DFT results

Calculations on CoNi<sub>2</sub>Pt<sub>3</sub>Al<sub>6</sub> (Pm) with DFT (r2SCAN) yield a mean distance from the Pt site to its 14 nearest neighbours of 2.765 Å.
With DFT (PBEsol), we obtain for Pt<sub>2</sub>NiCu<sub>5</sub> (C2/m) a mean distance from the Pt site to its 14 nearest neighbours of 2.708 Å.
With DFT (r2SCAN), we obtain for Rh4NiPtAl6 (C2/m) a mean distance from the Pt site to its 14 nearest neighbours of 2.763 Å.